Computed values

According to PBE, Au incorporated on the Ni sublattice (AuNi) in rhombohedral Ni₃C (1 of 24 replaced) (remark: doubtful: it includes the strain energy of another functional's geometry) has a substitution energy of 1.56 eV. According to MACE-MPA-0 (machine-learned potential), P incorporated on the C sublattice (PC) in Hf₂TiCN₂ (#156) (1 of 4 replaced) has a substitution energy of 1.06 eV. According to r2SCAN, P substituting for Se (next to 1 Cd and 3 Zn) in CdZnSSe (P3m1) (1 in 8) (remark: doubtful: it includes the strain energy of another functional's geometry) has a substitution energy of 2.09 eV. At the MACE-MPA-0 (machine-learned potential) level, Se incorporated on the Br sublattice (SeBr) (13-fold site) in phosgenite-type Pb₂CO₃Br₂ (1 of 8 replaced) shows a substitution energy of 1.69 eV. According to BLYP+D3(BJ), Al incorporated on the Zn sublattice (AlZn) in ordered LiZnAs₀.₂₅P₀.₇₅ (#215) (1 of 8 replaced) (remark: doubtful: it includes the strain energy of another functional's geometry) has a substitution energy of 0.73 eV. At the rev-vdW-DF2 level, a substitutional O impurity (OC) (site 1 of 2) in 2H graphite (C) (1 of 36 replaced) (remark: doubtful: it includes the strain energy of another functional's geometry) shows a substitution energy of 2.70 eV. According to revPBE+D3(BJ), Si incorporated on the As sublattice (SiAs) in Al₆AsP₂Sb₃ (#8) (1 of 4 replaced) (remark: doubtful: it includes the strain energy of another functional's geometry) has a substitution energy of 1.28 eV. According to PBE, Si incorporated on the P sublattice (SiP) in ZnSnP₂ (#115) (1 of 16 replaced) (remark: doubtful) has a substitution energy of 1.43 eV. At the PBE+D3(BJ) level, In incorporated on the Nb sublattice (InNb) (site 1 of 2) in distorted 1T-NbTe₂ (1 of 9 replaced) shows a substitution energy of 2.60 eV. At the MACE-MPA-0 (machine-learned potential) level, As incorporated on the Si sublattice (AsSi) in ordered Si₀.₃₇₅Ge₀.₆₂₅ (#215) (1 of 12 replaced) shows a substitution energy of 0.00 eV. At the PET-MAD-S 1.6 (machine-learned potential) level, Sn incorporated on the Ga sublattice (SnGa) in ordered CuIn₀.₅Ga₀.₅O₂ (#164) (1 of 4 replaced) shows a substitution energy of 1.61 eV. According to PET-OMat-S (machine-learned potential), Al incorporated on the Cd sublattice (AlCd) (12-fold site) in KCd₁₃ (#226) (1 of 26 replaced) has a substitution energy of 0.17 eV. At the PET-OMat-S (machine-learned potential) level, As incorporated on the Si sublattice (AsSi) (site 1 of 5) in W₃GeSi₅ (#8) (1 of 15 replaced) shows a substitution energy of 1.10 eV. At the PET-OMAD-S (machine-learned potential) level, Ti incorporated on the Ta sublattice (Ti_Ta) in HfTaV₄ (#216) (1 of 4 replaced) shows a substitution energy of 0.44 eV. At the PET-OMat-S+D3(BJ) (machine-learned potential) level, Au incorporated on the Zn sublattice (AuZn) in ZnO (#216) (1 of 16 replaced) shows a substitution energy of 4.48 eV. At the r2SCAN level, Se incorporated on the Sb sublattice (SeSb) (next to 2 Ga and 2 In) in In₂GaSb₃ (#8) (1 of 15 replaced) (remark: doubtful) shows a substitution energy of -0.23 eV. At the LAK level, Ag substituting for Ir in Zr2Ir (I4/mcm) (1 in 8) (remark: doubtful: it includes the strain energy of another functional's geometry) shows a substitution energy of 3.17 eV. According to SevenNet-l3i5 (machine-learned potential), Cl incorporated on the O sublattice (ClO) (next to 2 Ir and 1 Ru) in RuIrO₄ (#65) (doped at 1 in 16, biaxially strained by -1.5% in the (100) plane (tetragonal {110})) has a substitution energy of 1.78 eV. According to LDA, Pb incorporated on the Co sublattice (PbCo) in NiCo₂S₄ (#141) (1 of 8 replaced) (remark: doubtful: it includes the strain energy of another functional's geometry) has a substitution energy of 3.10 eV. According to r2SCAN, Mg incorporated on the Sc sublattice (MgSc) in ScB₃O₆ (#5) (1 of 4 replaced) has a substitution energy of 4.92 eV. According to rev-vdW-DF2, Sn substituting for Ge (next to 3 S) in Ge2SSe (Pmn21) (1 in 16) has a substitution energy of -0.42 eV. At the PBE level, B incorporated on the N sublattice (BN) (site 2 of 3) in Hf₂Ti₄C₃N₃ (#5) (1 of 9 replaced) shows a substitution energy of 2.47 eV. According to MACE-MPA-0 (machine-learned potential), P incorporated on the C sublattice (PC) in TaSiC₂ (#115) (1 of 16 replaced) has a substitution energy of 0.03 eV. According to WC, Au incorporated on the Hg sublattice (AuHg) (site 1 of 3) in Cd₃Hg₃Se₂Te₄ (#1) (1 of 6 replaced) (remark: doubtful: it includes the strain energy of another functional's geometry) has a substitution energy of 1.07 eV.